DFT results

DFT-r2SCAN predicts that an ordered alloy with B on 1 of 8 Al sites in AlN [P63mc] (wurtzite structure, neutral Al7BN8 cell of symmetry P3m1) (remark: good to about 1 Å³) has a ΔV per B atom vs. the undoped host of -9.6 Å³.